compound  system  functional  remark  result
slab model of the orthorhombic Pca21 ZrO2 (110) surface (free-standing, 8 cation layers)  polar axis along c, under -3% biaxial strain, clean surfaces  r2SCAN+rVV10  not checked against measurements; it may have no barrier to the lower form; only metastable  mean cation–anion bond length in cation layer 7 (numbered from the higher-vacuum-level side) 2.115 angstrom; mean cation–anion bond length in cation layer 8 (numbered from the higher-vacuum-level side) 2.062 angstrom
amorphous Al2O3 with 7.2 OH per 100 Å² of surface  PCl3 adsorbed, slab cell with a surface area of 1.11 nm²  r2SCAN+rVV10  not checked against measurements; includes a surface proton's move; one patch of a glass that a learned potential made; the slab has a lower form  molecular ΔE_ads (negative for binding) -0.79 eV
H2S adsorbed on a clean 4H-SiC (11-20) slab  adsorbed without dissociation, 0.93/nm²  r2SCAN+rVV10  at best metastable, as a reacted form is lower in r2SCAN+rVV10  net atoms-in-molecules (Bader) charge on the adsorbate 0.00 e; VL shift upon adsorption -0.84 eV
amorphous Ga2O3  Ga atom (bonded to 5 O; 3.90 Å from the defect) at an O vacancy (charge 0; the missing O was bonded to 3 Ga; nearest metals Ga at 1.1 Å, Ga at 1.7 Å, Ga at 2.6 Å, Ga at 3.1 Å and Ga at 3.5 Å)  HSE06 on r2SCAN geometries  such values missed their lab check; a learned potential made the glass  ⁷¹Ga quadrupole coupling constant (C_Q) 11.3 MHz
gaseous SnCl(C2H4)  name: chloro(ethylene)tin  ωB97M-V//ωB97X-D3(BJ)  not checked against measurements  AIE 6.73 eV
non-crystalline In–Ga–Zn oxide with [In]:[Ga]:[Zn] = 4:1:1  O atom (bonded to 2 In and 1 Zn; 2.73 Å from the defect) at an O vacancy holding one H (charge +1; as H on metal; the missing O was bonded to 3 In and 1 Zn; nearest metals In at 2.0 Å, In at 2.2 Å, Zn at 2.3 Å, In at 2.4 Å and Zn at 3.2 Å)  DFT (r2SCAN)  not checked against measurements; a learned potential made the glass; without the cell's charged background, about 0.2 eV higher per unit of positive charge; with the core hole its sign may differ  initial-state O 1s core-level binding energy shift relative to the O average in the defect-free film 0.12 eV; initial-state ΔBE(O 1s) vs. the same atom without the defect 0.24 eV
vacancy-compensated Ba-doped ZrO2 (monoclinic, P21/c) with 3.12% Ba on cation sites and 1.56% vacancies on O sites  epitaxial constraint: polar phase (111), biaxial strain +1%, orientation of lowest energy for this phase, 1 SQS, Zr31BaO63  r2SCAN+rVV10  not checked against measurements  relative energy with respect to the ferroelectric Pca2_1 film 22.9 meV per formula unit
CH3CH2CH* ⟶ CH3CH2C* + H* at the Si-terminated (011) facet of PtSi (lattice constants b < a < c)  -  RPBE//rev-vdW-DF2  not checked against measurements; the surface itself rearranges  reaction energy at infinite separation of the adsorbed species 0.35 eV
aqueous GeF3-OGe(OH)3 + HCl reaction (Ge–O cleavage, GeO2 cluster model)  3 additional explicit water molecules, 1 M preassociated etchant, associative pathway  ωB97M-V/SMD//B3LYP-D4  this method missed its lab check  ΔE_el(TS4, H transfer) vs. separated reactants -91.9 kJ mol⁻¹; electronic energy of INT4 (adduct) relative to the separated reactants -99.3 kJ mol⁻¹; electronic energy ΔE of transition state 5 (Ge–O scission) with respect to the free reactants -88.8 kJ mol⁻¹; electronic energy of the post-reaction complex with respect to the separated reactants -96.2 kJ mol⁻¹
gas-phase dissociative ionization e⁻ + Ge(OH)(OiPr) → Ge(OH) + OiPr⁺ (rearranged) + 2 e⁻  -  r2SCAN-D4//ωB97X-D3(BJ)  not checked against measurements  E_th (thermochemical, 0 K) 9.59 eV
gas-phase protolysis Ti(N(CH3)2)4 + N2H4 → Ti(N(CH3)2)3(NH2NH) + HN(CH3)2  -  ωB97X-D3(BJ)  -  S(products) − S(reactants) at 298 K and 1 bar 11.5 J/(mol K); reaction zero-point energy change ΔE_ZPE 1.6 kJ mol⁻¹
bare Ru(0001) slab  reaction HfCp2Me2 → C12H15Hf* + H* (by C-H scission; HfCp2Me2 = bis(cyclopentadienyl)dimethylhafnium), slab cell with a surface area of 1.01 nm²  r2SCAN+rVV10  -  d_TS(C–H) of the bond cleaved in the reaction 1.45 angstrom; lower bound on the imaginary frequency along the reaction coordinate at the transition state 760 cm^-1